Simulation summary

When the silicon-carbon pair (Si_C–C_Si) in 4H-carborundum (4H polytype, charge 0, Cs symmetry, local vibrational mode: the 2nd highest of 4, mostly of atoms other than the defect's C and Si, in a phonon gap) is calculated with PBEsol at r2SCAN's lattice (remark: its lab check passed, but had no case like this), the vibrational frequency in the harmonic approximation is 723 cm^-1. When the band of the antisymmetric Si-H stretch of SiH3 bonded to Ge (2 modes per cell) at the reacting site after the step SiH3Cl(g) → SiH3* + Cl* (at neighbouring atoms of two dimers in one row (bare Ge and bare Ge)) on otherwise H-terminated Si(001)-2×1 (simulation cell of 2.4 nm²) is calculated with PBEsol (remark: the product may have lower forms), the harmonic vibrational frequency (intensity-weighted average) is 2160 cm^-1. When the band of the Si-H stretch of SiH bonded to three Ge (one mode per cell) at the reacting site before the step Si-H* + SiMe3(NMe2) → Si-SiMe3* + HNMe2 on hydrogen-terminated Si0.5Ge0.5(100) (2×1 reconstruction, one hydrogen atom at each end of every dimer) (simulation cell of 1.2 nm²) is calculated with rev-vdW-DF2 (remark: one random arrangement of the alloy), the vibrational frequency in the harmonic approximation is 2080 cm^-1. We ran r2SCAN+rVV10 on the band of the symmetric Si-O stretch of O bonded to C and Si (mixed with the skeletal bend at Si bonded to C and three O; one mode per cell) at the reacting site after the step O-H* + Si(nPr)(OMe)3 → O-Si(nPr)(OMe)2* + MeOH on α-cristobalite SiO2(101) with 4.9 single silanols per nm² (1.6 nm² cell) (remark: such values missed their lab check in r2SCAN+rVV10; the product may have lower forms) and found that its vibrational frequency in the harmonic approximation is 778 cm^-1. When the band of the skeletal bend at W bonded to five F and two O (mixed with the Hf-F stretch of F bonded to Hf and W; skeletal bend at Hf bonded to F and six O; the 2nd highest in wavenumber of 3 such; 3 modes per cell) at the reacting site after the step O-H* + WF6 → O-WF5* + HF on OH-covered monoclinic HfO2(-111) (2.3 terminal OH nm⁻², 2.3 bridging OH nm⁻²) (simulation cell of 1.3 nm²) is calculated with PBEsol (remark: such values missed their lab check in r2SCAN+rVV10; the product may have lower forms; less sure, as it couples to atoms that were held), the harmonic vibrational frequency (intensity-weighted average) is 410 cm^-1. We ran rev-vdW-DF2 on the band of the rock of NH2 bonded to Si (mixed with the bend of NH bonded to two Si; 7 modes per cell) at the reacting site before the step N-MoF5* + N2H4 → N-MoF4(NHNH2)* + HF (earlier: MoF6 binds at N-H and loses F as HF; one surface proton had also moved) on β-Si3N4(0001) with NH2 and NH coverages of 6.0 and 6.0 nm⁻² (simulation cell of 1.5 nm²) (remark: such values missed their lab check in r2SCAN+rVV10; less sure, as it couples to atoms that were held) and found that its harmonic vibrational frequency (intensity-weighted average) is 819 cm^-1. When the vacancy-boron pair (V_O–B_Mg) in magnesium monoxide (charge +3, Cs symmetry, local vibrational mode: the highest of 4, mainly a stretch of O-B) is calculated with r2SCAN (remark: its lab check passed, but had no case like this), the vibrational frequency in the harmonic approximation is 1175 cm^-1, the harmonic vibrational frequency with the defect's ¹¹B replaced by ¹⁰B is 1218 cm^-1 and the harmonic vibrational frequency with ¹⁸O substituted for ¹⁶O at an O site 1.40 Å from the defect B atom is 1166 cm^-1. When the band of the O-H stretch of OH bonded to Zn (4 modes per cell) on hydroxylated wz-ZnO(10-10) (surface densities in nm⁻²: terminal OH 3.0, bridging OH 3.0, H2O 3.0) (simulation cell of 1.3 nm²) is calculated with r2SCAN+rVV10 (remark: such values missed their lab check in r2SCAN+rVV10), the harmonic vibrational frequency (intensity-weighted average) is 3806 cm^-1, the anharmonic frequency (Morse estimate) is 3618 cm^-1 and the harmonic freq. (deuterated, H → D) is 2771 cm^-1. We ran rev-vdW-DF2 on the band of the skeletal bend at NH bonded to C and two Cu (mixed with the bend of NH bonded to C and two Cu; one mode per cell) at the reacting site after the step aniline → NHPh* + H* (aniline dissociates at a bond to H) on bare Cu(111) surface (simulation cell of 0.9 nm²) (remark: such values missed their lab check in r2SCAN+rVV10; the product may have lower forms) and found that its vibrational frequency in the harmonic approximation is 462 cm^-1. When gaseous Se(SH) (name: (sulfanyl)selenium) is calculated with ωB97X-D3(BJ), the harmonic frequency ω_1 (of 3 modes, lowest first) is 482 cm^-1, the harmonic frequency ω_2 (of 3 modes, lowest first) is 884 cm^-1 and the harmonic frequency ω_3 (of 3 modes, lowest first) is 2700 cm^-1. We ran HSE06 at r2SCAN's lattice on C on O's site next to interstitial H in HfZrO4 [Pc] (polar orthorhombic phase, Hf and Zr in alternate (001) planes, charge -3, at a 4-fold site of O, C1 symmetry, local vibrational mode: the 2nd highest of 4) (remark: the structure may be metastable in r2SCAN) and found that its vibrational frequency in the harmonic approximation is 1299 cm^-1. We ran RPBE at r2SCAN's lattice on the carbon-aluminum pair (C_O–Al_In) in bixbyite diindium trioxide (charge +4, C1 symmetry, local vibrational mode: the 2nd highest of 7 found about its light atoms, mainly a stretch of O-C) (remark: its lab check passed, but had no case like this; further local modes may be missing) and found that its vibrational frequency in the harmonic approximation is 1358 cm^-1.